Within optB88-vdW//rev-vdW-DF2, the reaction Ir(MeCp)(cod)* + O* → Ir(cyclo[C(CH2)CHCHCHCH])(cod)* + OH* on Ir(111) precovered with 5.0 O per nm² (1.61 nm² cell, cod: 1,5-cyclooctadiene) (remark: the same calculation in rev-vdW-DF2 missed its lab check on clean surfaces' barriers) is found to have an activation barrier from the separately adsorbed reactants of 1.46 eV.

Within RPBE//rev-vdW-DF2, the reaction Ru(acac)2* + H* → Ru(acac)* + Hacac* on Al/Ru-terminated RuAl(110) (Hacac: acetylacetone (enol), acac: acetylacetonate) (remark: the saddle is only one stage's, and another may be higher; DFT didn't follow the whole path) is found to have an activation barrier from the separately adsorbed reactants of 1.99 eV.

Within rev-vdW-DF2, the reaction WOCl4* + Si* → WOCl3* + SiCl* on Si-terminated tetragonal WSi2(112) precovered with 12.1 O per nm² (surface cell area 1.24 nm²) (remark: this method missed its lab check on clean surfaces' barriers; the surface itself rearranges; it may split as it lands; the layer rearranges into a higher form than its reference, and a lower one may exist; the barrier may be far too high, as the path may not begin at the reactant's lowest pose; may include a further rebuilding of the surface; a lower path may have been missed) is found to have an activation barrier from the separately adsorbed reactants of 4.96 eV.

Within optB88-vdW//rev-vdW-DF2, the reaction CH3CH2OH* + Cl* → CH3CH2O* + HCl* on Ru(0001) precovered with 5.9 Cl per nm² (surface cell area 1.02 nm²) (remark: the same calculation in rev-vdW-DF2 missed its lab check on clean surfaces' barriers) is found to have an activation barrier from the separately adsorbed reactants of 1.80 eV, a reverse activation barrier from the separately adsorbed products of 0.78 eV and an energy of the transition state less that on the clean surface, both relative to the gas of 0.32 eV.